Simulation summary

r²SCAN predicts that the Sb$_{Se}$ defect in tetragonal Y$_{2}$CdSe$_{4}$ [I4$_{1}$/amd] (substitution level 1/16) has a largest single-site spin moment (m$_{max}$) of 0.289 Bohr magnetons.
HSE12s predicts that trigonal SrNi$_{2}$F$_{6}$ [P-31m] has a calculated widest DOS gap near the Fermi level E$_{F}$ of 7.495 eV, a calculated highest occupied to lowest unoccupied eigenvalue gap of 7.495 eV and a largest single-site spin moment (m$_{max}$) of 1.835 Bohr magnetons.
r2SCAN+rVV10 predicts that the (010) surface of LaYNiCu [Amm2] (11.3 Å film) has an E$_{vac}$ − E$_{F}$ of 3.22 eV.
GGA-PBEsol gives the Sn$_{i}^{0}$ defect in monoclinic BaSn$_{2}$O$_{3}$ [C2] (36-atom host supercell) a calculated widest DOS gap near the Fermi level E$_{F}$ of 0.555 eV and a calculated highest occupied to lowest unoccupied eigenvalue gap of 0.333 eV.
ωB97X gives the Fe$_{Ge}$ defect in monoclinic Ba$_{2}$GeSe$_{4}$ [P2$_{1}$/m] (substitution level 1/4) (remark: doubtful) a calculated widest DOS gap near the Fermi level E$_{F}$ of 5.712 eV and a calculated highest occupied to lowest unoccupied eigenvalue gap of 5.712 eV.
MS0 gives the (11-20) surface plane of rhombohedral Co$_{2}$AgAl$_{4}$ [R-3m] (slab thickness = 5.6 Å) a DOS within ~0.2 eV of E$_{F}$ of 0.486 states/eV per atom, a spin polarization ratio near the Fermi energy of -19.79 % and a largest single-site spin moment (m$_{max}$) of 1.596 Bohr magnetons.
HSE gives the (101) surface plane of tetragonal Co$_{2}$TlSe$_{2}$ [I4/mmm] (slab thickness = 10.9 Å) a DOS within ~0.2 eV of E$_{F}$ of 0.112 states/eV per atom and a largest single-site spin moment (m$_{max}$) of 2.182 Bohr magnetons.
HSE predicts that monoclinic Mg$_{3}$HfTi$_{2}$N$_{6}$ [C2/m] has a volume of 10.2 Å^3/atom.
BEEF-vdW gives the (100) surface plane of tetragonal CoPt$_{3}$ [I4/mmm] (slab thickness = 7.6 Å) (remark: doubtful: it includes the strain energy of another functional's geometry) a surface energy of 1.95 J m⁻².
r2SCAN+D3(BJ)+SOC gives tetragonal Ti$_{2}$Ir$_{2}$Au [P4/mbm] a DOS within ~0.4 eV of E$_{F}$ of 0.542 states/eV per atom.
DFT-LDA gives the V$_{In}^{0}$ defect (site 3 of 6) in monoclinic In$_{6}$AlAs$_{2}$Sb$_{5}$ [Cm] (42-atom host supercell) (remark: doubtful) a net spin magnetic moment per cell of 0.296 Bohr magnetons and a largest single-site spin moment (m$_{max}$) of 0.050 Bohr magnetons.
r2SCAN+SOC predicts that the (001) surface of SrPt4Ga2 [P42/mnm] (6.0 Å film) (remark: doubtful: it includes the strain energy of another functional's geometry) has a surface energy of 1.53 J m⁻².